Simulation summary

r2SCAN+U gives LaZnFeSnO6 (Pc) a magnitude of the Zn quadrupole coupling constant of 27.6 MHz, a frequency of the uppermost Zn NQR line of 7.76 MHz, a principal EFG component V_zz at the Fe site of -1.65 ×10²¹ V/m², an electric field gradient asymmetry η at the iron nucleus of 0.34, a principal EFG component V_zz at the Sn site of -5.25 ×10²¹ V/m² and an electric field gradient asymmetry η at the tin nucleus of 0.28.
DFT (r2SCAN) gives Cr2MnCo (Pmmm) a magnitude of the Co quadrupole coupling constant of 16.8 MHz and a frequency of the uppermost Co NQR line of 3.55 MHz.
DFT (r2SCAN) predicts that Mn2Co2NiPtGa2 (P-4m2) has a magnitude of the Ni quadrupole coupling constant of 0.916 MHz, a frequency of the uppermost Ni NQR line of 0.458 MHz, a principal EFG component V_zz at the Ga site of 1.23 ×10²¹ V/m², an electric field gradient asymmetry η at the gallium nucleus of 0.62, a magnitude of the Ga quadrupole coupling constant of 5.10 MHz and a frequency of the uppermost Ga NQR line of 2.71 MHz.
DFT (r2SCAN) predicts that ScHfCo2 (P4/mmm) has a magnitude of the Hf quadrupole coupling constant of 283 MHz, a frequency of the uppermost Hf NQR line of 60.6 MHz, a principal EFG component V_zz at the Co site of -0.15 ×10²¹ V/m², an electric field gradient asymmetry η at the cobalt nucleus of 0.15, a magnitude of the Co quadrupole coupling constant of 1.56 MHz and a frequency of the uppermost Co NQR line of 0.333 MHz.
DFT (r2SCAN) gives Pd8Ga2Bi (C2/m) a magnitude of the Bi quadrupole coupling constant of 316 MHz and a frequency of the uppermost Bi NQR line of 52.3 MHz.
DFT (r2SCAN) gives TiNiRhIn (I-4m2) a magnitude of the Ni quadrupole coupling constant of 16.3 MHz, a frequency of the uppermost Ni NQR line of 8.17 MHz, a principal EFG component V_zz at the Rh site of -4.61 ×10²¹ V/m², an electric field gradient asymmetry η at the rhodium nucleus of 0.00, a principal EFG component V_zz at the In site of 1.60 ×10²¹ V/m² and an electric field gradient asymmetry η at the indium nucleus of 0.00.
DFT (r2SCAN) predicts that CaMgNi3B (P6/mmm) has a magnitude of the Ni quadrupole coupling constant of 5.02 MHz, a frequency of the uppermost Ni NQR line of 2.54 MHz, a principal EFG component V_zz at the B site of -0.29 ×10²¹ V/m², an electric field gradient asymmetry η at the boron nucleus of 0.00, a magnitude of the B quadrupole coupling constant of 0.282 MHz and a frequency of the uppermost B NQR line of 0.141 MHz.
DFT (r2SCAN) gives MgPd4Pt4 (I4/mmm) a magnitude of the Pd quadrupole coupling constant of 22.2 MHz and a frequency of the uppermost Pd NQR line of 6.34 MHz.